First-principles data

Compound, Symmetry, Case, Functional, Result
V4W5, I4/mmm, "(1 0 0) facet, 9.2 Å thin film", vdW-DF, D(E) averaged from about 0.2 eV below to about 0.2 eV above EF 1.061 states/eV per atom; spin polarization around the Fermi energy 27.95 %; maximum site-projected spin moment 1.580 Bohr magnetons
MgGa2, P63/mmc, "(0001) facet, 3.4 Å thin film", optB86b-vdW, D(E) averaged from about 0.2 eV below to about 0.2 eV above EF 1.349 states/eV per atom
Ta5Mn4Fe, P4/mmm, "(1 1 0) facet, 8.6 Å thin film", HSE06 hybrid DFT, D(E) averaged from about 0.2 eV below to about 0.2 eV above EF 0.326 states/eV per atom; spin polarization around the Fermi energy -12.31 %; maximum site-projected spin moment 3.585 Bohr magnetons
Pd5Au4Ag2, P-1, "(0 1 0) facet, 9.6 Å thin film", HSEsol, D(E) averaged from about 0.2 eV below to about 0.2 eV above EF 0.283 states/eV per atom
LaPd4Sn2, P42/mnm, "(0 0 1) facet, 10.6 Å thin film", HISS, D(E) averaged from about 0.2 eV below to about 0.2 eV above EF 0.601 states/eV per atom
MoRh, P4/mmm, -, HSE06 hybrid DFT, D(E) averaged from about 0.2 eV below to about 0.2 eV above EF 0.393 states/eV per atom; mean Fermi speed 9.275 10⁵ m/s
Ti2TaZn6, P6/mmm, -, HSE06 hybrid DFT, D(E) averaged from about 0.2 eV below to about 0.2 eV above EF 0.442 states/eV per atom
MgLa4Cu, P4/mmm, "(1 1 0) facet, 10.4 Å thin film", HSE06 hybrid DFT, D(E) averaged from about 0.2 eV below to about 0.2 eV above EF 1.015 states/eV per atom
ZrSe2, P-6m2, "sheet, 3 layers", DFT-LDA, D(E) averaged from about 0.2 eV below to about 0.2 eV above EF 0.375 states/eV per atom
Y2RhAl4Ge2, I4/mmm, -, r2SCAN meta-GGA, D(E) averaged from about 0.2 eV below to about 0.2 eV above EF 0.242 states/eV per atom
HfCo2Al5, I4/mmm, "(1 0 0) facet, 7.9 Å thin film", DFT (PBEsol), D(E) averaged from about 0.2 eV below to about 0.2 eV above EF 0.733 states/eV per atom
La2ScTe2S2, I4/mmm, "(100) surface, 9.5 Å film", DFT (PBEsol), D(E) averaged from about 0.2 eV below to about 0.2 eV above EF 0.613 states/eV per atom